DFT (r2SCAN) gives chalcopyrite Ga0.5Al0.5As (I-42d) a ρ of 4.48 g/cm³, an E_hull (compound itself excluded from the hull) of 4 meV atom⁻¹ and an E_coh of 3.58 eV per atom. DFT (r2SCAN) predicts that the (0001) surface of YFe3 (R-3m) has an E_ads(H) from r2SCAN of -0.65 eV, an E_ads(S) from r2SCAN of -3.73 eV and a hydrogen adsorption energy minus sulfur adsorption energy with the r2SCAN meta-GGA functional of 3.09 eV. vdW-DF-cx gives HfTa2Te6 (hafnium tantalum telluride) (C2/m) a formation energy from the elements of -0.47 eV per atom. DFT (r2SCAN) predicts that the (112) surface of Pt2CuAl (P4/mmm) has an E_surf of 1.94 J/m². r2SCAN+U gives FeWO4 (P-1) a formation energy from the elements of -2.04 eV per atom. Experiment gives FeWO4 (P2/c) a formation enthalpy of -276 kcal/mol (298 K). DFT (r2SCAN) predicts that YSF (yttrium fluorosulfide) (Cmcm) has a formation energy from the elements of -3.32 eV per atom. DFT (r2SCAN) predicts that Cu2CdSiTeS3 (Cm) has an electronic part of the relative permittivity at the r²SCAN level of 7.74. HSE06 with independent particles, at long wavelengths predicts that GeS3 (P21/m) (wavelength: 589) has an independent-particle refractive index n(λ → ∞) from the HSE06 band structure of 3.13 and a HSE06 independent-particle birefringence in the long-wavelength limit of 0.500. In the lab, GeS3 (amorphous) shows a refractive index of 2.113 (at 589 nm).